Nb₂CuC (No. 194) by GGA-PBEsol -> elastic constant C33 264.7 GPa, elastic constant C44 29.24 GPa, Poisson's ratio from the Hill-averaged bulk and shear moduli 0.378, longitudinal acoustic velocity (polycrystalline average) 5.724 km s⁻¹, shear sound speed (polycrystalline) 2.535 km s⁻¹, Debye temperature ΘD from the average sound velocity 356.1 K
In4P3As (P3m1) by GGA-PBEsol -> elastic constant C33 124.5 GPa, elastic constant C44 24.83 GPa, Poisson's ratio from the Hill-averaged bulk and shear moduli 0.295, empirically predicted hardness HV 4.559 GPa, longitudinal acoustic velocity (polycrystalline average) 4.561 km s⁻¹, shear sound speed (polycrystalline) 2.458 km s⁻¹
ScZrTi2As2 (I4mm) by HSE -> elastic constant C33 264.4 GPa, elastic constant C44 90.80 GPa, Poisson's ratio from the Hill-averaged bulk and shear moduli 0.242, longitudinal acoustic velocity (polycrystalline average) 6.373 km s⁻¹, shear sound speed (polycrystalline) 3.717 km s⁻¹, Debye temperature ΘD from the average sound velocity 472.1 K
YHfNbO6 (P-31c) by GGA-PBEsol -> elastic constant C33 167.3 GPa, elastic constant C44 78.42 GPa, Poisson's ratio from the Hill-averaged bulk and shear moduli 0.298, longitudinal acoustic velocity (polycrystalline average) 6.279 km s⁻¹, shear sound speed (polycrystalline) 3.370 km s⁻¹, Debye temperature ΘD from the average sound velocity 476.6 K
MgYCu2 (P63/mmc) by GGA-PBEsol -> elastic constant C33 129.3 GPa, elastic constant C44 35.87 GPa, Poisson's ratio from the Hill-averaged bulk and shear moduli 0.316, longitudinal acoustic velocity (polycrystalline average) 4.696 km s⁻¹, shear sound speed (polycrystalline) 2.435 km s⁻¹, Debye temperature ΘD from the average sound velocity 309.3 K
In₂GaN₂As (No. 156) by HSE -> elastic constant C33 205.4 GPa, elastic constant C44 39.11 GPa, Poisson's ratio from the Hill-averaged bulk and shear moduli 0.319, empirically predicted hardness HV 6.780 GPa, longitudinal acoustic velocity (polycrystalline average) 5.180 km s⁻¹, shear sound speed (polycrystalline) 2.670 km s⁻¹
Hf₄AuZnN₂ (No. 187) by GGA-PBEsol -> elastic constant C33 282.0 GPa, elastic constant C44 68.69 GPa, Poisson's ratio from the Hill-averaged bulk and shear moduli 0.290, longitudinal acoustic velocity (polycrystalline average) 4.535 km s⁻¹, shear sound speed (polycrystalline) 2.464 km s⁻¹, Debye temperature ΘD from the average sound velocity 329.0 K
HfZr₃Pd₂ (No. 99) by HSE -> elastic constant C33 150.3 GPa, elastic constant C44 63.79 GPa, Poisson's ratio from the Hill-averaged bulk and shear moduli 0.324, longitudinal acoustic velocity (polycrystalline average) 4.660 km s⁻¹, shear sound speed (polycrystalline) 2.376 km s⁻¹, Debye temperature ΘD from the average sound velocity 292.6 K
BeCdSi₂P₄ (No. 82) by GGA-PBEsol -> elastic constant C33 139.5 GPa, elastic constant C44 66.29 GPa, maximum phonon frequency at Γ (simulation cell) 528.1 1/cm, Poisson's ratio from the Hill-averaged bulk and shear moduli 0.256, longitudinal acoustic velocity (polycrystalline average) 6.876 km s⁻¹, shear sound speed (polycrystalline) 3.938 km s⁻¹
SrRh₂B₂N (No. 139) by HSE -> elastic constant C33 357.7 GPa, elastic constant C44 77.24 GPa, Poisson's ratio from the Hill-averaged bulk and shear moduli 0.329, longitudinal acoustic velocity (polycrystalline average) 6.248 km s⁻¹, shear sound speed (polycrystalline) 3.156 km s⁻¹, Debye temperature ΘD from the average sound velocity 455.1 K
Ta4BN (I-4m2) by GGA-PBEsol -> elastic constant C33 215.2 GPa, elastic constant C44 79.57 GPa, unscreened plasma energy averaged over polarisation directions 3.355 eV, in-plane Drude plasma frequency 3.780 eV, bare c-axis plasma frequency ωp,c 2.280 eV, orientation-averaged ρλ product 13.74 10⁻¹⁶ Ω m²
Hf₂CoPdGe₂ (No. 156) by GGA-PBEsol -> elastic constant C33 216.5 GPa, elastic constant C44 86.17 GPa, unscreened plasma energy averaged over polarisation directions 2.444 eV, in-plane Drude plasma frequency 2.836 eV, bare c-axis plasma frequency ωp,c 1.356 eV, orientation-averaged ρλ product 23.68 10⁻¹⁶ Ω m²
NbIrCo (No. 194) by GGA-PBEsol -> elastic constant C33 540.5 GPa, elastic constant C44 107.6 GPa, Poisson's ratio from the Hill-averaged bulk and shear moduli 0.308, longitudinal acoustic velocity (polycrystalline average) 5.734 km s⁻¹, shear sound speed (polycrystalline) 3.021 km s⁻¹, Debye temperature ΘD from the average sound velocity 421.0 K
ZrHf₃Al₂C₂ (No. 156) by GGA-PBEsol -> elastic constant C33 259.4 GPa, elastic constant C44 105.2 GPa, Poisson's ratio from the Hill-averaged bulk and shear moduli 0.195, longitudinal acoustic velocity (polycrystalline average) 5.653 km s⁻¹, shear sound speed (polycrystalline) 3.481 km s⁻¹, Debye temperature ΘD from the average sound velocity 449.5 K
YTiB4 (P6/mmm) by HSE12 -> elastic constant C33 446.1 GPa, elastic constant C44 226.1 GPa, Poisson's ratio from the Hill-averaged bulk and shear moduli 0.106, longitudinal acoustic velocity (polycrystalline average) 10.30 km s⁻¹, shear sound speed (polycrystalline) 6.842 km s⁻¹, Debye temperature ΘD from the average sound velocity 1034 K
Sn7Ge3Pb2 (P3m1) by GGA-PBEsol -> elastic constant C33 77.70 GPa, elastic constant C44 18.74 GPa, maximum phonon frequency at Γ (simulation cell) 233.4 1/cm, Poisson's ratio from the Hill-averaged bulk and shear moduli 0.293, longitudinal acoustic velocity (polycrystalline average) 3.369 km s⁻¹, shear sound speed (polycrystalline) 1.822 km s⁻¹
Hf₃NbN₄ (No. 187) by GGA-PBEsol -> elastic constant C33 557.4 GPa, elastic constant C44 136.6 GPa, Poisson's ratio from the Hill-averaged bulk and shear moduli 0.258, longitudinal acoustic velocity (polycrystalline average) 6.366 km s⁻¹, shear sound speed (polycrystalline) 3.634 km s⁻¹, Debye temperature ΘD from the average sound velocity 538.0 K
YPd₃P (No. 107) by r²SCAN -> elastic constant C33 219.9 GPa, elastic constant C44 48.92 GPa, Poisson's ratio from the Hill-averaged bulk and shear moduli 0.360, longitudinal acoustic velocity (polycrystalline average) 4.905 km s⁻¹, shear sound speed (polycrystalline) 2.296 km s⁻¹, Debye temperature ΘD from the average sound velocity 297.8 K
TiSn2S4Se2 (P-3m1) by rVV10 -> elastic constant C33 36.78 GPa, elastic constant C44 8.92 GPa, Poisson's ratio from the Hill-averaged bulk and shear moduli 0.267
NiAl₄Si (No. 123) by HSE -> elastic constant C33 159.0 GPa, elastic constant C44 62.40 GPa, Poisson's ratio from the Hill-averaged bulk and shear moduli 0.270, longitudinal acoustic velocity (polycrystalline average) 7.300 km s⁻¹, shear sound speed (polycrystalline) 4.097 km s⁻¹, Debye temperature ΘD from the average sound velocity 535.3 K
ScInAl₂N₄ (No. 82) by r²SCAN -> elastic constant C33 210.7 GPa, elastic constant C44 120.9 GPa, Poisson's ratio from the Hill-averaged bulk and shear moduli 0.306, longitudinal acoustic velocity (polycrystalline average) 7.878 km s⁻¹, shear sound speed (polycrystalline) 4.164 km s⁻¹, Debye temperature ΘD from the average sound velocity 597.0 K
Ti₄N₂AsSb (No. 187) by GGA-PBEsol -> elastic constant C33 283.1 GPa, elastic constant C44 119.6 GPa, Poisson's ratio from the Hill-averaged bulk and shear moduli 0.297, longitudinal acoustic velocity (polycrystalline average) 6.609 km s⁻¹, shear sound speed (polycrystalline) 3.549 km s⁻¹, Debye temperature ΘD from the average sound velocity 497.7 K
V₄GaC₂P (No. 187) by GGA-PBEsol -> elastic constant C33 350.2 GPa, elastic constant C44 184.4 GPa, Poisson's ratio from the Hill-averaged bulk and shear moduli 0.223, longitudinal acoustic velocity (polycrystalline average) 8.099 km s⁻¹, shear sound speed (polycrystalline) 4.834 km s⁻¹, Debye temperature ΘD from the average sound velocity 712.0 K
CGe₂Si₇ (No. 160) by GGA-PBEsol -> elastic constant C33 220.6 GPa, elastic constant C44 55.23 GPa, Poisson's ratio from the Hill-averaged bulk and shear moduli 0.251, empirically predicted hardness HV 8.589 GPa, longitudinal acoustic velocity (polycrystalline average) 7.350 km s⁻¹, shear sound speed (polycrystalline) 4.240 km s⁻¹